Simulation summary

BaHfH₆ (C2/m, monoclinic); PET-MAD-S 1.6 (machine-learned potential); formation energy from the elements: -0.3 eV per atom